First-principles data

| crystal | space group | system | functional | remark | result |
|---|---|---|---|---|---|
| Co₂Sn₃Se₃ | R3̄, #148 | - | HSE06 | - | theoretical E_gap 0.93 eV |
| Ba2Ag2HfSe5 | C2/m | - | r2SCAN+rVV10 | - | theoretical E_gap 0.44 eV |
| YAlGeO₅ | Pbam, #55 | - | r2SCAN | - | hydrogenic donor binding energy 60.1 meV; orbit radius of a donor electron in the hydrogenic model 10.9 Å; static permittivity ε_s in the screened Coulomb potential of a point charge 10.9 |
| β-Na₂U₂O₇ | - | (100) slab | r2SCAN | - | surface energy γ 0.51 J m-2 |
| Y₅In₂O | Pnma, #62 | - | r2SCAN+rVV10 | - | elongation of the Wulff shape 1.04; equilibrium morphology flatness 1.05; percentage area of the main crystallographic form in the equilibrium habit 16 %; weighted surface energy of the Wulff shape 1.157 J m-2; nanoparticle formation energy (size 5 nm) -0.883 eV/atom; sphericity Ψ of the equilibrium particle shape 0.96 |
| Nb₃Te₂ | I4/mmm, #139 | spin-paired calculation | r2SCAN+rVV10 | - | formation enthalpy -0.42 eV/atom |
| KGd(CO3)2 | C2/c | - | r2SCAN+U ΔSCF, scaled to measurement | - | estimated E_abs (Ce³⁺, lowest 4f→5d) 3.50 eV |
| BaGa₂GeS₆ | P3, #143 | - | r2SCAN | - | magnetic moment per atom 0.00 Bohr magnetons per atom |
| NaPb₄Se₅ | Immm, #71 | - | r2SCAN+rVV10 | - | shear modulus 20 GPa; Young's modulus 52 GPa |
| Na₂InAlTe₄ | I4̄, #82 | - | r2SCAN+rVV10 | - | magnetic moment per atom 0.00 Bohr magnetons per atom |
| FeV₂O₆ | C2/c, #15 | (110) slab | r2SCAN+U | - | H adsorption energy at an anion site -0.36 eV |
| CdAs₂ | I4₁22, #98 | (110) slab | band alignment in G0W0 (on r2SCAN's bands) | about 0.9 eV more on a face of like energy | ionisation energy of the most stable surface (G₀W₀) 5.04 eV; G0W0 electron affinity 4.10 eV |
| ScCuSi | P6̄2m, #189 | - | r2SCAN | - | bulk modulus B_0 120 GPa |
| Cu₆ZnAl₃ | P2₁/m, #11 | (101̄) slab, slab: large | BEEF-vdW, on RPBE's structures | - | ΔE_ads of S* (DFT, BEEF-vdW) -1.47 eV |
| Hg₃BeS₄ | Pmn2₁, #31 | - | r2SCAN+rVV10 | - | weighted surface energy of the Wulff shape 0.44 J m-2; percentage area of the main crystallographic form in the equilibrium habit 29 %; equilibrium morphology flatness 1.04; nanoparticle formation energy (size 5 nm) -0.364 eV/atom |
| AgAl₅S₈ | F4̄3m, #216 | - | G0W0 with spin-orbit coupling | - | theoretical E_gap 2.86 eV |